Formula	Space group	Case	experiment	Theory	Remark	Result
AlN2Sc	R3m, rhombohedral	uniaxial [1-100] strain of -0.5%	-	GGA-PBE	doubtful	hole conductivity effective mass (directional harmonic mean) 2.241 m₀
AlAs	-	(111) biaxial strain, ε_∥ = +1.6%, ε_⊥ = 0	-	GGA-PBEsol	-	hole conductivity effective mass (directional harmonic mean) 0.216 m₀; strain energy per atom 6.227 meV atom⁻¹; mean in-plane stress σ_∥ (positive = tensile) 2.667 GPa
zinc-blende GeSi	-	-	-	LDA	-	hole conductivity effective mass (directional harmonic mean) 0.164 m₀
β-N3Na	-	uniaxial [11-20] strain of +2%	-	GGA-PBEsol	doubtful: the cells may differ in a second way, such as a distortion that only some of them made, so their differences needn't come from the stated change	hole conductivity effective mass (directional harmonic mean) 2.479 m₀; strain energy per atom 0.185 meV atom⁻¹; axial stress under uniaxial loading (tensile positive) 0.310 GPa
MgO3Zn2	I-4m2, tetragonal	uniaxial [001] strain of +3%	-	PBE+D3(BJ)	-	hole conductivity effective mass (directional harmonic mean) 0.710 m₀
wurtzite ZnO	P63mc	-1% biaxial strain in the (0001) plane	unstrained ZnO (P63mc): C11 = 210 GPa (single crystal), C12 = 121.1 GPa (single crystal); unstrained ZnO (hexagonal, P63mc): Young's modulus = 122 GPa (293 K, polycrystal average from single-crystal data); unstrained ZnO (wurtzite, P63mc): hole mass = 0.59 m_e; unstrained ZnO (zincite, P63mc): shear modulus = 46.8 GPa (single crystal, 298 K)	GGA-PBEsol	-	hole conductivity effective mass (directional harmonic mean) 0.409 m₀; Hill shear modulus 38.59 GPa; VRH Young's modulus 106.8 GPa; elastic constant C11 204.6 GPa; elastic constant C12 130.7 GPa
cubic BaO3Sn	-	pressurized to 20 GPa	-	r²SCAN+D3(BJ)	doubtful	hole conductivity effective mass (directional harmonic mean) 0.954 m₀
rock-salt OSr	-	(111) biaxial strain, ε_∥ = +1%, ε_⊥ = 0	-	GLLB-SC	doubtful	hole conductivity effective mass (directional harmonic mean) 1.340 m₀
HgCd2S3	P3m1	-	-	GLLB-SC	-	hole conductivity effective mass (directional harmonic mean) 0.286 m₀
LiN3	R-3m, rhombohedral	-	-	r²SCAN	doubtful	hole conductivity effective mass (directional harmonic mean) 2.024 m₀
CGe	R-3m, rhombohedral	+2.4% strain along the [0001] axis, no transverse cell relaxation	-	PBE+D3	-	hole conductivity effective mass (directional harmonic mean) 0.305 m₀
zinc-blende AsB	-	-1.6% (111) biaxial strain	-	GGA-PBE	-	hole conductivity effective mass (directional harmonic mean) 0.241 m₀
rock-salt BaS	Fm-3m	+0.5% biaxial strain in the (001) plane	-	GGA-PBEsol	-	hole conductivity effective mass (directional harmonic mean) 0.550 m₀; Hill shear modulus 25.71 GPa; VRH Young's modulus 64.76 GPa; strain energy per atom 0.482 meV atom⁻¹; mean in-plane stress σ_∥ (positive = tensile) 0.561 GPa
CdSnTe3Zn	P3m1, trigonal	-	-	PBEsol+D3(BJ)	-	hole conductivity effective mass (directional harmonic mean) 0.394 m₀
Br4K2Pd	P4/mmm, tetragonal	uniaxial [001] strain of +2%	-	GGA-PBEsol	doubtful	hole conductivity effective mass (directional harmonic mean) 3.451 m₀
CuAu-ordered GaAlN2	P-4m2	-	-	GGA-PBE	-	hole conductivity effective mass (directional harmonic mean) 0.480 m₀
zinc-blende AlP	-	-	-	PBE+D3	-	hole conductivity effective mass (directional harmonic mean) 0.352 m₀
Zr2N2S	P-3m1	+2% biaxial strain in the (0001) plane	-	LDA	-	hole conductivity effective mass (directional harmonic mean) 0.428 m₀
NaScSe2	R-3m, rhombohedral	-	-	GGA-PBEsol	-	hole conductivity effective mass (directional harmonic mean) 0.354 m₀; Hill shear modulus 29.67 GPa; VRH Young's modulus 73.46 GPa; elastic constant C11 99.84 GPa; elastic constant C12 26.77 GPa
delafossite ScCuO2	R-3m	+3% biaxial strain in the (10-10) plane	-	LDA	doubtful	hole conductivity effective mass (directional harmonic mean) 0.926 m₀
δ-AlHO2	Pmn2_1, orthorhombic	-	-	GGA-PBE	doubtful	hole conductivity effective mass (directional harmonic mean) 1.142 m₀
B1 FRb	-	pressurized to 2 GPa	-	LDA	-	hole conductivity effective mass (directional harmonic mean) 1.998 m₀
AlN	-	uniaxial [1-100] strain of -1.5%	-	GGA-PBEsol	-	hole conductivity effective mass (directional harmonic mean) 0.702 m₀; strain energy per atom 2.380 meV atom⁻¹; axial stress under uniaxial loading (tensile positive) -4.740 GPa
K7NaS4	P-43m, cubic	-	-	GGA-PBEsol	doubtful	hole conductivity effective mass (directional harmonic mean) 3.162 m₀